Computed values

- monoclinic In2SiF6 (space group C2/m): r2SCAN enthalpy of formation -2.75 eV/atom
- triclinic VO2 (space group P-1): r2SCAN+U enthalpy of formation -2.46 eV/atom [expt.: V2O4 (P21/c): formation enthalpy = -342 kcal/mol (298 K)]
- GaTe (space group Cmc21): r2SCAN+D4 enthalpy of formation -0.42 eV/atom [expt.: GaTe (C2/m): formation enthalpy = -78 kJ/mol, or -0.40421 eV/atom (298 K, calorimetry)]
- SrLaYScO5Cl (space group Pcca): r2SCAN+rVV10 enthalpy of formation -3.62 eV/atom
- tetragonal BaSr4ZnBeTiN6 (space group P4/nmm): r2SCAN enthalpy of formation -1.03 eV/atom
- trigonal SnTa2O6 (space group P31m): r2SCAN enthalpy of formation -2.65 eV/atom
- BAs3N (space group P1): r2SCAN enthalpy of formation -0.51 eV/atom
- rhombohedral ReRu3Si4 (space group R3), no spin: r2SCAN enthalpy of formation -0.55 eV/atom
- Ac3O4 (space group P-3m1): r2SCAN enthalpy of formation -3.41 eV/atom
- rhombohedral Zn5Ti4Ta2O18 (space group R-3): r2SCANh enthalpy of formation -2.71 eV/atom
- hexagonal AgCuAl2O4 (space group P-6m2): HSE06 enthalpy of formation -2.11 eV/atom
- tetragonal CaLaBiO2F4 (space group I4mm): PBE0 enthalpy of formation -3.30 eV/atom
- ZnP2I (space group P21/c): r2SCAN enthalpy of formation -0.35 eV/atom
- tetragonal Fe4GaAl6 (space group I4mm): r2SCAN enthalpy of formation -0.13 eV/atom
- triclinic Ni8Zn3GeSi12 (space group P1): r2SCAN enthalpy of formation -0.34 eV/atom
- tetragonal Rb2ScAl9C2Se12 (space group P-4m2): r2SCAN enthalpy of formation -1.07 eV/atom
- triclinic Zn8FeGa3O9N3 (space group P1): r2SCAN enthalpy of formation -1.32 eV/atom
- Th2Ir2O7 (space group Fd-3m): r2SCAN enthalpy of formation -2.38 eV/atom
- tetragonal Be8Ge7AsP16 (space group P-4): r2SCANh enthalpy of formation -0.30 eV/atom
- triclinic NaLiBe3O4 (space group P-1): r2SCAN enthalpy of formation -2.58 eV/atom
- hexagonal HgW2Se2S2 (space group P6_3/mmc): r2SCAN enthalpy of formation -0.63 eV/atom
- orthorhombic KCaSCl (space group Pnma): r2SCAN enthalpy of formation -2.19 eV/atom
- tetragonal BaSe3 (space group P-42_1m): r2SCAN enthalpy of formation -1.24 eV/atom
- trigonal BaAs2O6 (space group P-31m): r2SCAN enthalpy of formation -1.91 eV/atom